{"formula": "MoWN2", "sg": "P4/mmm", "xc": "SevenNet-l3i5 (machine-learned potential)", "E_f [eV per atom]": 0.09}
{"formula": "WMoGeSi3", "sg": "Pm", "xc": "optB88-vdW", "remark": "doubtful: it includes the strain energy of another functional's geometry", "E_f [eV per atom]": -0.11}